DFT results

amorphous In-Ga-Zn oxide (In:Ga:Zn = 1:4:1), hydroxyl's O at interstitial H (charge +1)
functional: LAK on r²SCAN geometries
remark: such values missed their lab check; a learned potential made the glass; some sites include a lasting rearrangement of the glass
size of the quadrupole coupling C_Q of ¹⁷O (mean over 8 sites): 6.18 MHz
size of the quadrupole coupling C_Q of ¹⁷O (lowest of 8 sites): 4.39 MHz
size of the quadrupole coupling C_Q of ¹⁷O (highest of 8 sites): 7.24 MHz
scatter (1σ) of the size of the quadrupole coupling C_Q of ¹⁷O (over 8 sites): 0.91 MHz